Simulation summary

When Hf11ZrFe2Ni2 (Amm2) is calculated with SOGGA (remark: doubtful: it includes the strain energy of another functional's geometry), the mixing energy relative to Hf₆FeNi and Zr₆FeNi in the I4/mmm structure is -4.021 meV/atom.